{"formula": "atomic H adsorbed on hydroxylated monoclinic ZrO2(-111), with 2.3 terminal OH, 2.3 bridging OH and 2.3 H2O per nm²", "case": "adsorbate density 0.75 nm^-2", "xc": "r²SCAN+rVV10", "min. d(H–O), adsorbate H to surface O [Å]": 0.97}
{"formula": "atomic H adsorbed on bare amorphous InGaZnO4", "case": "coverage 0.86 per nm²", "xc": "r²SCAN+rVV10", "remark": "a self-trapped state could be lower; the gap nearly closes, so it's sensitive to the cell and method; one small patch, and a learned potential made the glass", "min. d(H–O), adsorbate H to surface O [Å]": 0.98}
{"formula": "atomic H adsorbed on TiN(111), with a full layer of O in the places of the next N, and H on one O in three", "case": "adsorbate density 1.08 nm^-2", "xc": "RPBE", "remark": "an idealized termination; at best metastable, as a reacted form is lower in r2SCAN+rVV10", "min. d(H–O), adsorbate H to surface O [Å]": 0.97}
{"formula": "atomic H adsorbed on bare IrO2(110)", "case": "coverage 0.83 per nm²", "xc": "vdW-DF2", "remark": "the thin slab distorts", "min. d(H–O), adsorbate H to surface O [Å]": 0.97}
{"formula": "atomic H adsorbed on amorphous HfO2 with 6.7 F per nm²", "case": "coverage 0.84 per nm²", "xc": "r²SCAN+rVV10", "remark": "one small patch, and a learned potential made the glass; the surface is metastable, as it has a lower form", "min. d(H–O), adsorbate H to surface O [Å]": 0.96}
{"formula": "H adatom on a bare rutile-SnO2(110) slab", "case": "adsorbate density 0.78 nm^-2", "xc": "r²SCAN+rVV10", "remark": "a self-trapped state could be lower; the gap nearly closes, so it's sensitive to the cell and method", "min. d(H–O), adsorbate H to surface O [Å]": 0.96}
{"formula": "atomic H on the bare (001) surface of monoclinic WO3", "case": "adsorbate density 0.92 nm^-2", "xc": "r²SCAN+rVV10", "remark": "the gap nearly closes, so it's sensitive to the cell and method", "min. d(H–O), adsorbate H to surface O [Å]": 0.98}